First-principles data

| Formula | Symmetry | Theory | Birefringence Δn at 589 nm for a photon energy below the direct gap | sub-direct-gap refractive index n(589 nm) |
|---|---|---|---|---|
| pyrochlore Y2Ti2O7 | Fd-3m | r2SCAN with independent particles and HSE06's gap, at 589 nm | 0.000 | 2.25 |